Calculated properties

According to r²SCAN on HSE06 geometries, Ir on Al's site in α-Al2O3 (space group R-3c) (charge +1, spin 1/2, about C3 symmetry, nucleus: Ir with 6 O at 1.97 to 1.99 Å, part of the defect and with the most spin) (remark: transition-metal guests' couplings missed their lab check; the orbital term is left out, and may be large; the isotropic part lacks core polarization; in a test radical the isotropic part was over 25% off the all-electron value) has an anisotropic ¹⁹³Ir hyperfine constant b (A∥ = a + 2b) of 18.7 MHz. According to HSE, the B$_\text{Si}$-Al$_\text{Si}$ associate in 4H-silicon carbide (4H polytype, charge -1, spin 1/2, on the hexagonal site of Si and the quasi-cubic site of Si, about Cs symmetry, nucleus: Si with 4 C at 1.85 to 1.90 Å, 1.86 Å from the atom with the most spin, mean of 2 alike) (remark: the isotropic part lacks core polarization) has a ²⁹Si isotropic hyperfine coupling constant of 28.2 MHz and an axial component b of the ²⁹Si hyperfine tensor (A∥ = a + 2b) of 0.66 MHz. According to rev-vdW-DF2, the band of the C-H stretch of CH3 bonded to N (the 2nd highest in wavenumber of 7 such; 2 modes per cell) at the reacting site after the step Ta(NMe2)5 → Ta(NMe2)4* + NMe2* on bare Ru(0001) surface (1.0 nm² cell) (remark: such values missed their lab check in r2SCAN+rVV10; the product may have lower forms) has an intensity-weighted average harmonic wavenumber of 3033 cm^-1. According to HISS, P on O's site in β-Ga2O3 (space group C2/m) (on the O site with 4 Ga neighbours at a mean 2.01 Å, net spin 1 μB at charge +4 and 0 μB at charge +3) (remark: it has rearranged away from the named sites; one charge is never the lowest (negative U); the same atoms are lower as another defect; an unsure charge correction; such values missed their lab check) has a vertical transition energy for radiative electron capture, initial charge state +4 of 1.21 eV and a vertical photoionization energy for electron emission from charge state +3 of 4.68 eV. At the r²SCAN level, Mg diffusing by the vacancy mechanism in hexagonal vanadium aluminum carbide (V$_2$AlC) (space group P6$_3$/mmc) (on Al's site, paired with a vacancy of Al) shows a magnetic moment of Mg at the transition state of 0 Bohr magnetons, a relaxation volume at the saddle point of 5.2 Å3, a nearest magnesium-vanadium distance at the transition state of 2.73 Å and a nearest magnesium-aluminum distance at the transition state of 2.83 Å. According to HSE06 on r²SCAN geometries, a Zn atom (bonded to 4 O at 1.97 to 2.09 Å) in amorphous In-Zn oxide (In:Zn = 2:1) (defect-free, quenched sample 3) (remark: such values missed their lab check; a learned potential made the glass; the sign means little, as η is near 1) has a ⁶⁷Zn quadrupolar coupling constant C_Q of -22.2 MHz. At the HSE level, Sr on Hf's site next to Ta on Hf's site in HfO2 (space group Pca21) (charge -2, spin 1/2, about C1 symmetry, nucleus: Hf with 7 O at 2.04 to 2.24 Å, 3.44 Å from the atom with the most spin) (remark: hardly checked against measurements for such a metal; the electron may be partly the host's own; the isotropic part lacks core polarization) shows a principal component of A(¹⁷⁷Hf) with the smallest absolute value of 14.8 MHz, a ¹⁷⁷Hf A-tensor eigenvalue of intermediate magnitude of 15.5 MHz and a ¹⁷⁷Hf principal hyperfine coupling constant (largest in magnitude) of 16.0 MHz. At the B3LYP-D4/C-PCM level, the first transition state in the aqueous cleavage of the Si-O bond of SiF3-OAl(OH)3⁻ (a cluster model of a silicate of Al) by H3PO4 (3 further explicit waters, etchant at 1 mol/L, associative path; at this point: Si-O forms) shows a Si–O distance to the leaving group of 1.572 Å, an imag. freq. (abs. value) of 181 cm^-1, a forming Si–O bond distance of 2.227 Å and a forming bond–leaving group bond angle of 88 °.